reaction Rh(MeCp)* → Rh* + (MeCp)* on Rh(100) by RPBE//rev-vdW-DF2 (remark: this method puts whole depositions too far uphill; a ligand is bound by another atom than usual; an adsorbate's ring lies on the surface, and has nearly left its metal) => surface reaction energy ΔE, each adsorbate in its own cell -0.29 eV
amorphous In-Ga-Zn-O (In:Ga:Zn = 1:1:2), O atom (neighbours Ga at 1.78 Å (which has 4 O), In at 2.05 Å (5 O), Zn at 2.10 Å (5 O)), melt-quench model no. 5, without defects, 1 eV smearing, energy calibration from the experimental ZnO peak position by r2SCAN with half a core hole (remark: such values missed their lab check; a learned potential made the glass) => E_onset (O K-edge, σ = 0.25 Mb) 531.30 eV, absorption-weighted mean photon energy ⟨E⟩ at the O K edge from 528 to 548 eV 538.94 eV, oxygen K-edge absorption peak energy (1st of 6 peaks) 533.7 eV, O K-edge absorption peak energy (2nd of 6 peaks) 535.3 eV, oxygen K-edge NEXAFS peak position (3rd peak out of 6) 537.7 eV, location of the 4th of 6 maxima in the O K-edge absorption cross-section 539.5 eV
m-ZrO₂, point defect Cu_Zr, net magnetization 2 μB (q = +1), 1 μB (q = 0) by DD-r2SCAN + one-dimensional multiphonon theory with HSE06 coupling (remark: the same atoms are lower as another defect; the host also self-traps holes; from an extrapolated curve; near or past the s-wave limit, so it only shows fast capture; such values missed their lab check badly, and real capture can be far faster) => hole capture cross-section σ_p at 300 K via direct multiphonon emission, defect charge q = 0 before capture 3.5e-14 cm²
4H-SiC (P63mc), Zn on Si's site, on the hexagonal site of Si, net spin 1 μB at charge -1 and 0 μB at charge -2 by HSE06 (remark: such barriers missed their lab check, and real ones can be far lower) => classical electron trapping barrier from configuration-coordinate potential energy curves, defect charge -1 before capture 1.08 eV, electron capture barrier from Marcus theory (initial charge state -1) 1.56 eV, Marcus hole-capture barrier, q = -2 0.52 eV
initially bare ZrN (100) (4.8 nm⁻² N → O), removal of one surface atom as NO(g), lateral cell area of 0.84 nm² by r2SCAN+rVV10 (remark: not checked against measurements; an upper bound) => energy required for removal at the least strongly held site found, any ligands being taken from the surface 10.94 eV
reaction Fe(CO)₄(PF₃)(g) → Fe(CO)₃(PF₃)(g) + CO(g) by PBE0-D3(BJ)//ωB97X-D3(BJ) (remark: not checked against measurements; the double hybrid and the other functionals disagree; a ground state's spin is unsure) => bond dissociation energy at 0 K 1.61 eV
O-vacancy–Cl complex near the SiO₂/Si₀.₇₅Ge₀.₂₅(001) interface (Si₀.₇₅Ge₀.₂₅ strained to Si), 0.3 Å from interface 1 on the Si₀.₇₅Ge₀.₂₅ side by r2SCAN (remark: one site in one model; a metastable level in HSE06; the same calculation in HSE06 missed its lab check) => defect transition level (0/-1) above E_V of Si₀.₇₅Ge₀.₂₅ 0.51 eV
As on Ga's site near the interface of Al2O3 on As-terminated GaAs(001), 2.5 Å into the GaAs from interface 2, the lower As-terminated (001) face of GaAs against Al2O3, at a site bonded to 4 As by HSE06 (remark: one site in one model) => net spin moment of the cell at charge +2 0.00 μ_B, nearest-neighbor distance of the As atom, to As, charge state +2 2.410 Å, atomic charge of As in the intrinsic atomic orbital basis, charge state +2 0.31 e
layered hexagonal AlN co-doped with 8.33 cat% Zn and 8.33 cat% Hf, held flat, pinned to the wurtzite polymorph's (0001) surface mesh, biaxial in-plane strain of +3%, cation disorder from a single Al₄₀Zn₄Hf₄N₄₈ SQS by r2SCAN+rVV10 => mean atomic charge of Al from Bader analysis 2.52 e, mean atomic charge of Zn from Bader analysis 1.14 e, mean atomic charge of Hf from Bader analysis 2.34 e, mean atomic charge of N from Bader analysis -2.39 e
baddeleyite-type HfO₂, point defect Ag_Hf, charge 0, spin 1/2, about C1 symmetry, nucleus: O with 1 Ag at 1.97 Å and 2 Hf at 2.09 to 2.12 Å, 2.76 Å from the atom with the most spin by HSE06 => p contribution to the site's PAW-sphere spin magnetisation 0.019 electrons
Si self-diffusion in bulk diamond-cubic Si, charge 0 by r2SCAN (remark: not checked against measurements) => migration barrier of the Si self-interstitial 0.28 eV
Ir(111) (clean surface), Cl atom (bonded to Ta, and to Ir of the surface; one of 4 alike) of intact adsorbed TaCl5, adsorbed at an areal density of 0.98/nm² by r2SCAN ΔSCF on r2SCAN+rVV10 geometries (remark: not checked against measurements) => ΔE_B(Cl 2p3/2) + Φ(adsorbate-free surface), relative to the average over 5 Cl bonded to Ta in gaseous TaCl₅ -2.19 eV, initial-state part of the Cl 2p3/2 shift (relative to Cl bonded to Ta in gaseous TaCl5, a mean over 5 such atoms, after adding the adsorbate-free surface's work function) 0.42 eV, final-state (screening) part of the Cl 2p3/2 shift (relative to Cl bonded to Ta in gaseous TaCl5, a mean over 5 such atoms, after adding the adsorbate-free surface's work function) -2.61 eV
MoCl5 adsorbed on bare Al(111), coverage 0.91 per nm², intact by rev-vdW-DF2 => shortest interfacial Mo-Al bond, adsorbate Mo to substrate Al 2.73 Å
a-In₂O₃, In atom (bonded to 6 O at 2.04 to 2.53 Å), quenched sample no. 6, free of defects by LAK on r2SCAN geometries (remark: such values missed their lab check, which had only other elements; a learned potential made the glass; the sign means little, as η is near 1) => ¹¹⁵In NQCC (C_Q) 209 MHz
a shorted capacitor of polar (Pca21) Hf0.5Zr0.5O2 (001) between O-ended RuO2(100) electrodes, 8 cation planes thick, ordered alloy, rutile RuO2 strained to fit the film, abrupt single-domain model, polarization counted from cubic fluorite, with 1 O added for each outermost cation at its top interface, polarized toward the top interface by HSE06 band edges on the r2SCAN+rVV10 line-up (remark: this method missed its lab check; carriers spilled into the film in r2SCAN+rVV10, so barriers and fields reflect a pinned band edge, not the interface) => n-type Schottky barrier with polarisation pointing away from the interface 4.08 eV, Schottky barrier for electrons Φ_Bn (P toward the contact) 5.58 eV, Φ_p (P pointing away from the interface) 1.75 eV, depth of the valence-band maximum below the electrode Fermi level (P toward the interface) 0.25 eV
Mo(C₆H₆)₂ adsorbed on the bare (110) facet of Mo, undissociated, 0.89 molecules/nm² by rev-vdW-DF2 (remark: the same calculation in r2SCAN+rVV10 missed its lab check; partly dissociated, with a bond stretched by over 18%) => adsorption energy (negative if bound) -4.18 eV
the aqueous cleavage of the Ge-Ge bond of Ge(GeH3)2(OH)-GeH3 (a cluster model of germanium) by water (helped by H3PO4), 3 further explicit waters, etchant at 1 mol/L, direct path with no adduct by PBE0-D3(BJ)/SMD//B3LYP-D4 (remark: this method missed its lab check) => G(reactant complex) − G(separated reactants) at 25 °C 16.8 kJ mol⁻¹, ΔG‡(TS1) vs. separated reactants, Ge-O forms, Ge-Ge breaks, 2 H transfers, 25 °C 141.3 kJ mol⁻¹, relative Gibbs energy ΔG of the intermediate (bond cleaved, incoming group bound to the central atom, 25 °C, separated reactants as zero) 133.3 kJ mol⁻¹, G_rel of the product complex (25 °C, reference: infinitely separated reactants) 21.6 kJ mol⁻¹
P in place of Cu at the metastable CSL interface of Al-terminated θ-CuAl₂ (001) and N-terminated TaN (0001) in the WC structure type, one impurity atom per 1.08 nm², near-coincidence match of 3:15 surface cells, in-plane rotation 15°, misfit accommodated by straining TaN 0.1% and -3.7% by r2SCAN (remark: not checked against measurements; an idealized interface, with no sites tried inside the TaN; the clean interface may be only metastable; a lower structure may exist; the fracture surfaces are metastable; a lower, rearranged form isn't counted; may depend strongly on the coverage; the conductor would break within itself first) => free surface segregation energy, bulk CuAl₂ substitutional site → CuAl₂ fracture surface (negative when surface-bound) -1.69 eV
aqueous oxidation of the Ge-Ge bond of GeH3-GeH3 (a cluster model of germanium) by peracetic acid with HF, extra explicit H2O: 3, etchant: 1 M and preassociated, oxidation: single-step by PBE0-D3(BJ)/SMD//B3LYP-D4 (remark: this method missed its lab check; the change with temperature is unreliable; B3LYP-D4 and ωB97M-V disagree, so the saddle may be misplaced; ωB97M-V's barriers for Ge and SiGe are far above those from measured etch rates) => log10 of the reaction rate per bond in 1/s from the Eyring equation at 80 °C with the preassociated etchant complex at 1 M -8.4
initially bare Au(100), after adsorbing 17.8 F per nm², 1.34 nm² cell by r2SCAN+rVV10 (remark: a rebuilt layer, which a real surface needn't reach) => mean net atomic charge (Bader) of added F with 1 Au neighbours -0.54 e, mean F-Au bond length for added F bonded to 1 Au 1.918 Å
gas-phase reaction between SiH(CH₃)₃ and atomic F yielding SiH(CH₂)(CH₃)₂ and HF by abstraction by CCSD(T)//ωB97X-D3(BJ) => Δ_rH(298 K) -143.9 kJ mol⁻¹
In-Ga-O in the amorphous phase (In:Ga at. ratio 1:2), O atom (of a hydroxyl; neighbours Ga at 1.90 Å (which has 4 O), Ga at 1.95 Å (5 O); H at 1.002 Å; 1.0 Å from the defect) at interstitial H (charge +1; as a hydroxyl; nearest metals Ga at 2.2 Å, Ga at 2.4 Å, Ga at 2.5 Å, In at 2.9 Å and Ga at 3.3 Å), 1 eV line broadening, absolute energy scale set by the measured peak of ZnO by LAK with a full core hole on r2SCAN geometries (remark: such values missed their lab check; a learned potential made the glass) => E_onset (O K-edge, σ = 0.25 Mb) 533.63 eV, absorption-weighted mean photon energy ⟨E⟩ at the O K edge from 528 to 548 eV 539.93 eV, oxygen K-edge absorption peak energy (1st of 2 peaks) 537.1 eV, O K-edge absorption peak energy (2nd of 2 peaks) 539.9 eV
β-Si3N4(0001) with 6.0 NH2 and 6.0 NH per nm², reaction Hf-N-H* + TiCl4 → Hf-N-TiCl3* + HCl (next cycle's ligand exchange; following N-H* + HfCl4 → N-HfCl3* + HCl and then N-HfCl3* + NH3 → N-HfCl2(NH2)* + HCl and then N-HfCl2(NH2)* + NH3 → N-HfCl(NH2)2* + HCl and then N-HfCl(NH2)2* + NH3 → N-Hf(NH2)3* + HCl; the grafted Hf is bonded to one N and two NH2 of the surface), 1.50 nm² cell by HSE06-D3(BJ)//r2SCAN+rVV10 (remark: not checked against measurements) => adsorption energy prior to reaction, negative for binding -2.31 eV, reaction energy ΔE, separated reactants → separated products -1.13 eV, ΔE_rxn from the separated reactants to the separated products, at the most favourable site found -1.26 eV, product-complex energy relative to the separated reactants (products adsorbed, not yet desorbed) -2.33 eV, energy of desorption of the gaseous product 1.21 eV
the aqueous cleavage of the Ge-O bond of GeH3-OH by acid hydrolysis with H3O⁺, 3 further explicit waters, etchant at 1 mol/L, associative path by PBE0-D3(BJ)/SMD//B3LYP-D4 (remark: this method missed its lab check; the change with temperature is unreliable) => lg(k/s⁻¹) per bond from Eyring theory at 80 °C and c(etchant) = 1 mol/L 6.8, lg(k/s⁻¹) per bond from Eyring theory at 160 °C and c(etchant) = 1 mol/L 6.5
polar orthorhombic (Pca21) ZrO2 with In on 6.25% of the cation sites and compensating vacancies on 1.56% of the O sites, (111) film at 0% biaxial strain, one quasi-random Zr30In2O63 cell, uniform polarization reversal with the polar and spacer layers swapping roles by r2SCAN (remark: the same calculation in r2SCAN+rVV10 missed its lab check; real films switch at far lower fields) => homogeneous-switching coercive field from the path's steepest slope, forward 7.9 MV/cm, theoretical intrinsic coercivity from the steepest slope of the polarization-reversal path, backward 7.3 MV/cm
a-Ga₂O₃, O atom (bonded to 3 Ga; 2.92 Å from the defect) at an O vacancy (charge +2; the missing O was bonded to 3 Ga; nearest metals Ga at 1.6 Å, Ga at 2.0 Å, Ga at 2.1 Å, Ga at 3.6 Å and Ga at 3.6 Å) by HSE06 on r2SCAN geometries (remark: such values missed their lab check; a learned potential made the glass; includes a lasting rearrangement of the glass) => oxygen-17 quadrupolar coupling C_Q 6.30 MHz
CoCl2(10-14) with one added CoCl2 unit, reaction Co* + 2 Cl* + 2 HCOOH(g) → Co(HCOO)2(g) + 2 HCl(g) at the added Co atom (originally bonded to 4 Cl), 1.49 nm² cell by rev-vdW-DF2//r2SCAN+rVV10 (remark: r2SCAN+rVV10 missed its lab check on which materials etch; its electronic state is in doubt) => overall reaction energy, normalized per atom removed 1.82 eV
bulk GaP (F-43m) in which 3.12% of the gallium sites are occupied by thallium (impurity density 7.7×10²⁰ cm⁻³), neutral dopants in a periodic supercell, undoped r2SCAN lattice parameters, without SOC by TASK on r2SCAN geometries (remark: not checked against measurements) => L-valley energy relative to the conduction band minimum in the undoped host 0.232 eV, conduction valley shift (E_L − E_c)_doped − (E_L − E_c)_undoped -0.003 eV, Γ-valley energy relative to the conduction band minimum in the undoped host 0.797 eV, Δ(E_Γ − E_c) of the Γ conduction valley on doping -0.017 eV
(0001)-oriented wurtzite-phase ZnO, surface-hydroxylated to 5.6 bridging OH groups/nm², surface Zn atom (bonded to 3 O, and to S of the adsorbate; 1.2 Å below the adsorbate-free surface's top heavy atom) beside the adsorbed product of the step OH* + H2S → SH* + H2O, adsorbed at an areal density of 0.92/nm² by PBEsol ΔSCF on r2SCAN+rVV10 geometries (remark: its lab check passed, but had no case like this; the slab has an unscreened polarization field; the slab's own field lowers the top's lines by roughly 0.2 eV against the substrate's; its calibration, in a metal, may not carry over; the product may have lower forms) => binding energy E_b of the zinc 2p3/2 level with respect to the vacuum level of the surface without adsorbates (calibrated to one measured line) 1023.95 eV
tetragonal Mg1 Se2 Zn1 (P-4m2, No. 115), point defect Asᵢ, ordered phase of the alloy by r2SCAN+rVV10 (remark: the spin is unsure; a lower state may be missing) => number of singly occupied orbitals in the +1 charge state 0.0, number of singly occupied orbitals in the 0 charge state 1, number of singly occupied orbitals in the -1 charge state 0.0, μ_As in the PAW sphere at defect charge state q = 0 0.31 μ_B
out-diffusion of H at the C54-TiSi₂(131) surface terminated by both Si and Ti, axes a < b < c, the most weakly bound atom of an adsorbed layer of 9.5 H atoms/nm² (7 per cell), with the others left on the surface, from its most stable site up to 2.15 Å deep to that on the surface, no tunneling by rev-vdW-DF2 + harmonic transition-state theory (remark: not checked against measurements) => base-10 logarithm of the rate constant in s⁻¹ at 200 °C 10.7, base-10 logarithm of the rate constant in s⁻¹ at 300 °C 11.1, base-10 logarithm of the rate constant in s⁻¹ at 400 °C 11.4
Cu (Fm-3m), ordered alloy with Ru on 1 of 16 Cu sites, neutral Cu15Ru cell of symmetry Im-3m, in tension along [110], other stresses relaxed by PBEsol (remark: not checked against measurements; earlier instabilities weren't tested) => theoretical tensile strength, taken at the first true-stress peak 5.57 GPa, nominal tensile strain at the stress maximum 7.1 %